Computed values

* 10H-SiC (P3m1), interstitial Li: r²SCAN with HSE06 band edges transition level above valence band (+1/0) 2.84 eV, transition level below conduction band (+1/0) 0.06 eV
* ordered Cd₀.₅Zn₀.₅S (Pmc2₁), point defect N_S, site 2b, x/a = 0.5, y/b = 0.35, z/c = 0.85: r²SCAN with HSE06 band edges emission width at 300 K (electron capture at charge 0) 0.35 eV
* beta-tin(II) selenide (Cmcm), point defect Ni_Sn: r²SCAN+rVV10 with HSE06 band edges (remark: By its imaginary polar vibration the perfect crystal would distort at 0 K, and these numbers are for the undistorted form) unpaired electrons (charge 0) 2, unpaired electrons (charge -1) 1, unpaired electrons (charge -2) 0.00
* TbAuIn intermetallic (P6̄2m), (0001)-oriented surface, top layer Au₂In₃, then Tb₃Au: DFT (r2SCAN) work function 4.36 eV
* wurtzite-stannite Ag₂HgSnSe₄, Ag vacancy (V_Ag) diffusion, path: the easiest: r²SCAN+rVV10 on a learned potential's paths migration barrier 0.60 eV
* ZnGaON (Pca2₁), (010)-oriented surface, top layer ZnO, then GaN: DFT (r2SCAN) surface energy 1.09 J/m2
* Pb3ZrTi2O9 (Pmm2), (010) surface, ending in ZrO2 over PbO, from the bulk band edges: DFT (r2SCAN) electron affinity 2.73 eV
* alpha-quartz germanium oxide, N_O-N_O: hybrid DFT (HSE06) (remark: the host may rearrange around N_O–N_O(+2)) net spin moment (charge +2) 0 μB